DFT results

r²SCAN predicts that orthorhombic ScLaO3 has a net magnetic moment μ of 0.00 μ_B/atom. r²SCAN predicts that LaB3O6 (P21/c) has a net magnetic moment μ of 0.00 μ_B/atom. r²SCAN gives Mg2B (P-3m1) a net magnetic moment μ of 0.00 μ_B/atom. r²SCAN gives BiPb (P-6m2, no. 187) a net magnetic moment μ of 0.00 μ_B/atom. r²SCAN gives Cu2YSi2 (I4/mmm, no. 139) a net magnetic moment μ of 0.00 μ_B/atom. r²SCAN predicts that ScTiAs (P4/nmm) (remark: the magnetic order is undecided) has a net magnetic moment μ of 0.00 μ_B/atom. r²SCAN predicts that ordered Ta0.5Nb0.5ON (C2/m, no. 12) has a net magnetic moment μ of 0.00 μ_B/atom. r²SCAN gives ordered BeSnAs0.5P1.5 (C2, no. 5) a net magnetic moment μ of 0.00 μ_B/atom.